Simulation summary

At the r2SCAN level, NiCoZr₄ [I422, no. 97] shows a largest atomic moment of 0.68 μB, a magnetisation of 0.00 T, a size of the spin polarisation at Fermi level of 0.00 % and a lead of parallel spins over the best other order of -8 meV per magnetic atom.